Q: What does rVV10 give for the point defect Ta_{Mo}^{×} (next to 6 Se) in ordered TaMoSe2.5Te1.5 [P3m1, No. 156] (36-atom cell)?
A: The density of states within about 0.4 eV of the Fermi level is 0.540 states/eV per atom and the largest spin moment on one atom is 0.000 μB.

Task: estimate the r²SCAN+D3(BJ) result for Ti2Pt3Se10 [C2/m, No. 12].
Answer: lattice constant a 21.79 Å, lattice constant b 3.658 Å, lattice constant c 8.530 Å, density 7.460 g/cm³, mean distance to the nearest neighbour 2.513 Å and β of the conventional cell 105.6 °

Task: estimate the HSE06 result for the (110) face of Mg4RhNi [P4/mmm, No. 123] (11.0 Å film).
Answer: work function 4.0 eV

Task: estimate the PBEsol result for the (100) face of Fe2PtNi [I4/mmm, No. 139] (7.3 Å film).
Answer: magnetic moment 1.7 μB/atom

Q: What does r²SCAN give for the (001) surface of LaNi4In6 [I-42m] (4.7 Å film)?
A: The density of states within about 0.2 eV of the Fermi level is 0.480 states/eV per atom.

Q: What does HSE06 give for the (110) face of NbPdSi [Pnma, No. 62] (4.9 Å film)?
A: The theoretical band gap is 0.0 eV.

Q: What does PBEsol give for the point defect C_{i}^{×} in ZrBi [P4/nmm, No. 129] (32-atom cell, Zr-rich)?
A: The formation energy is 1.0 eV.

Task: estimate the PBEsol result for the (10-10) surface of Zn2Al7 [P-31m] (8.5 Å film).
Answer: density of states within about 0.2 eV of the Fermi level 0.322 states/eV per atom

Q: What does PET-MAD-S 1.6 (machine-learned potential) give for ScRu2Ge2 [I4/mmm, No. 139]?
A: The elastic constant C44 is 31.96 GPa and the Poisson's ratio (Hill average) is 0.357.

Task: estimate the PBEsol result for the point defect Pd_{Sn} in A15 Nb3Sn (1 in 8).
Answer: density of states within about 0.4 eV of the Fermi level 1.121 states/eV per atom

Task: estimate the HSE06 result for CsSnF2Br [Cm, No. 8].
Answer: theoretical widest gap near the Fermi level 3.780 eV and theoretical gap between filled and empty levels 3.780 eV

Task: estimate the r²SCAN result for the point defect O_{i}^{×} in CdFe2O4 [I41/amd, No. 141] (28-atom cell, from the pure elements).
Answer: formation energy 1.5 eV

Task: estimate the HSE06 result for the (100) face of Ba2CuN2 [I4/mmm, No. 139] (4.0 Å film).
Answer: density of states within about 0.2 eV of the Fermi level 0.274 states/eV per atom

Task: estimate the r²SCAN+rVV10 result for a (110) film of TiRu (about 9 Å thick, with Fe for the outermost Ti).
Answer: density of states within about 0.2 eV of the Fermi level 0.586 states/eV per atom, spin polarisation near the Fermi level -21.18 % and largest spin moment on one atom 3.301 μB

Task: estimate the HSE06 result for the point defect V_{La}^{×} (next to 6 La and 8 Mg) in Mg4La3Sc [P4/mmm, No. 123] (32-atom cell).
Answer: density of states within about 0.4 eV of the Fermi level 0.892 states/eV per atom

Task: estimate the HSE06 result for a neutral Ge vacancy in a sheet of GeSb2Te4 (28-atom cell) (remark: doubtful).
Answer: work function 5.6 eV